Formula  Space group  Case  Theory  Remark  Result  experiment
Hg2ZnTe3  Cc  Te on Zn's site  r2SCAN+rVV10 with HSE06 band edges  -  no. of unpaired e⁻ (charge +2) 0.00; no. of unpaired e⁻ (charge +1) 1; no. of unpaired e⁻ (charge 0) 0.00  -
BaSr₂AlO₄F  I4/mcm  (112) facet, outermost layer half a plane of Al₂F₂, subsurface O, from the bulk band edges  DFT-HSE06  -  IP 5.66 eV  -
AgCuZnSnTe4  I-4  Sb on Sn's site  r2SCAN+rVV10 with HSE06 band edges  -  (+1/0) thermodynamic transition level above the valence band edge 0.14 eV; (+1/0) thermodynamic transition level below the conduction band edge 0.30 eV  -
theta-CuGa₂  -  (001) facet, outermost layer Ga, subsurface Cu  DFT-r2SCAN  -  γ_surf 1.14 J/m^2  -
hexagonal perovskite Ba₃MgSb₂O₉  -  Mg_{Ba}, defect at 4f (1/3, 2/3, 0.09), optimal synthesis conditions for its formation  r2SCAN with HSE06 band edges  -  formation energy with the Fermi level at midgap 2.14 eV  -
Ir₃Ge  I4/mcm  (110) facet, outermost layer Ir₂Ge₂, subsurface Ir  DFT-r2SCAN  -  vacuum work function 4.71 eV  -
bismuth-II  -  V_{Bi}⁰, in the bismuth-rich limit  r2SCAN+rVV10  -  E_f 0.70 eV  Bi (rhombohedral, R-3m): vacancy formation energy = 0.35 eV
Li3DySb2  P-3m1  Dy vacancy, in the growth that favours it most  r2SCAN with HSE06 band edges  further charges may be stable  formation energy at the VBM for charge state 0 1.22 eV; formation energy at the VBM for charge state -1 1.23 eV; formation energy at the VBM for charge state -2 1.25 eV; formation energy at the VBM for charge state -3 1.29 eV  -
AgAuO₂  P2₁/c  Cd_{Ag}, in equilibrium with the host's decomposition products  r2SCAN with HSE06 band edges  -  formation energy with the Fermi level at midgap 1.08 eV  -
ordered Ba₀.₅Ca₀.₅Te₂  P4/nbm  V_{Ca}, optimal growth conditions for forming the defect  r2SCAN+rVV10 with HSE06 band edges  further charges may be stable  formation energy with the Fermi level at midgap -0.03 eV  -
AgIr(SO₄)₂  C2/m  small electron polaron  DFT-r2SCAN  -  energy gain upon self-trapping 0.82 eV; level position below the CBM 1.98 eV; lattice deformation energy 1.16 eV; migration barrier 0.38 eV  -
C₈H₁₂Cu₂O₈P₂  P2₁/c  (011) facet, outermost layer H (out of HO), subsurface H (out of CH₂O₃), O, half a plane of H, 3 H, Cu, H, CHO₃ (out of CH₂O₃), O (out of HO) and CuC, from the bulk band edges  r2SCAN+rVV10  -  IP 5.47 eV  -
monoclinic ZrO2  P21/c  La on Zr's site next to Ti on Zr's site  DFT-HSE06  the host may rearrange around La_Zr–Ti_Zr(+2)  net spin moment at charge +2 3 Bohr magnetons  -
NbRhS4  Pmn21  -  r2SCAN+rVV10  -  calculated monolayer band gap 0.51 eV  -
Hf₅Ge₃  P6₃/mcm  (101̄1) facet, outermost layer half a plane of Hf, subsurface Ge  DFT-r2SCAN  -  outward relaxation of surface Hf atoms relative to the slab center -0.28 Å  -
LaSe₂ (lanthanum diselenide)  P2₁/c  I_{Se}, Wyckoff position 4e at (0.5, 0.68, 0.38)  DFT-HSE06  further charges may be stable  (+1/0) thermodynamic transition level above the valence band edge 0.68 eV; (+1/0) thermodynamic transition level below the conduction band edge 0.00 eV  -
Fe2O2(TeO3)  P21/c  (100) surface, ending in O over Te  r2SCAN+U  -  magnetic moment within the atomic spheres of the uppermost Fe atoms 3.81 Bohr magnetons  -
Cu₂O (cuprous oxide)  I4₁/amd  (112) facet, outermost layer Cu, subsurface O  DFT-r2SCAN  -  γ_surf 0.49 J/m^2  -
Cu₂MoO₄  Fddd  Zn_{Cu}  r2SCAN with HSE06 band edges  further charges may be stable  (+1/-1) thermodynamic transition level above the valence band edge 1.60 eV; (+1/-1) thermodynamic transition level below the conduction band edge 0.94 eV  -
shandite-type Co₃InSnS₂  -  V_{Co}, optimal growth conditions for forming the defect  r2SCAN with HSE06 band edges  further charges may be stable  formation energy at the VBM for charge state +1 1.83 eV; formation energy at the VBM for charge state 0 1.07 eV; formation energy at the VBM for charge state -1 1.47 eV; formation energy at the VBM for charge state -2 2.00 eV; formation energy at the VBM for charge state -3 2.98 eV  -
Cd₃BeS₄  P4̄3m  Al_{Be}, optimal growth conditions for forming the defect  r2SCAN with HSE06 band edges  -  formation energy with the Fermi level at midgap -0.93 eV  -
La₄Cu₆MnS₁₀  P1̄  (011̄) facet, outermost layer Cu, subsurface S  DFT-r2SCAN  -  magnetic moment within the atomic spheres of the uppermost Mn atoms 4.25 Bohr magnetons  -
Ti4O  Pmmm  (001) surface, ending in half a plane of Ti2O over 2 Ti  DFT-r2SCAN  -  vacuum work function 3.82 eV  -
21R-silicon carbide  -  P_{Si}, 3a position (0, 0, 0.62), optimal growth conditions for forming this defect  r2SCAN with HSE06 band edges  -  formation energy with the Fermi level at midgap -0.01 eV  -
CeNiGa6  P4/mmm  (001) surface, ending in half a plane of Ce over Ga  DFT-r2SCAN  -  mean in-plane tensile surface stress 2.6 N/m  -
ordered AgAlSe₀.₅S₁.₅  C2  S_{Al}, optimal growth conditions for forming the defect  r2SCAN with HSE06 band edges  -  formation energy at the VBM for charge state +2 2.76 eV; formation energy at the VBM for charge state +1 2.56 eV; formation energy at the VBM for charge state 0 3.27 eV; formation energy at the VBM for charge state -1 4.52 eV; formation energy at the VBM for charge state -2 6.77 eV; formation energy at the VBM for charge state -3 9.21 eV  -
Ti(SeO₃)₂  P2₁/c  Ga_{Ti}  r2SCAN with HSE06 band edges  -  (0/-1) thermodynamic transition level above the valence band edge 0.90 eV; (0/-1) thermodynamic transition level below the conduction band edge 3.13 eV  -
SrPdF₄  I4/mcm  -  DFT-r2SCAN  -  enthalpy of formation -2.84 eV atom⁻¹  -
ZnBeSe₂  I4̄2d  Zn_{Be}, optimal growth conditions for forming the defect  r2SCAN with HSE06 band edges  -  formation energy with the Fermi level at midgap 0.13 eV  -
V3CP  Cmcm  dilute Ba solute  DFT-r2SCAN  it replaces P; with a chemical potential of -1.99 eV for the replaced atom  dissolution energy from the elemental solute 5.86 eV  -
AgBF4  Pnma  (100) surface, ending in F over Ag, from the bulk band edges  DFT-HSE06  -  IP 8.33 eV  -
Pb₀.₇₅₆Ge₀.₂₄₄Se  Fm3̄m  statistically disordered mixed crystal  r2SCAN+rVV10  The cell didn't keep the structure that is given, since the atoms of one kind of site moved 0.10 Å together, so its values are those of a distorted form  mean atomic volume 27.9 Å³ per atom  -